Calculated properties

the reaction Al(CH3CH(CH2)CH3)2Br* → Al(CH3CH(CH2)CH3)2* + Br* on Al-terminated D023-ZrAl3(110) by r2SCAN+rVV10//rev-vdW-DF2 (remark: this method puts whole depositions too far uphill) => reaction energy for separately adsorbed reactants and products -0.12 eV
gaseous Mo(iPrCp), name: (isopropylcyclopentadienyl)molybdenum by G0W0@ωB97X-D3(BJ)//ωB97X-D3(BJ) (remark: not checked against measurements) => ionisation energy of occupied level 19, counted from the highest, degenerate levels grouped 16.5 eV, ionisation energy of occupied level 20, counted from the highest, degenerate levels grouped 17.3 eV, ionisation energy of occupied level 21, counted from the highest, degenerate levels grouped 17.7 eV, ionisation energy of occupied level 22, counted from the highest, degenerate levels grouped 19.4 eV, ionisation energy of occupied level 23, counted from the highest, degenerate levels grouped 22.0 eV, ionisation energy of occupied level 24, counted from the highest, degenerate levels grouped 22.1 eV